| crystal | case | method | remark | conduction band minimum below the vacuum level [eV] |
|---|---|---|---|---|
| HfZrSe6 | 2D sheet, under an in-plane biaxial strain of +1% | PBEsol | doubtful | 5.0 |
| MoSTe | 2D sheet | PBE | doubtful | 3.4 |
| germanium selenide (GeSe) | 2D sheet, uniaxially strained in-plane by -1%, normal to a shortest lattice vector | LDA | - | 3.6 |
| aluminium chloride (AlCl3) | 2D sheet | PBE0@PBE | - | 1.4 |
| indium monosulfide (InS) | 2D sheet | r2SCAN | - | 3.6 |
| WS2 | sheet, +1.5% uniaxial strain along a shortest lattice vector | PBE0@PBE | - | 3.4 |
| MoSSe | 2D sheet, ΔL/L_0 = +1.5% along the in-plane direction orthogonal to a shortest lattice vector, other dimensions clamped | r2SCAN+rVV10 | doubtful | 4.5 |
| Hf3TiSe8 | 2D sheet, uniaxially strained in-plane by -0.5%, normal to a shortest lattice vector | PBEsol | - | 5.3 |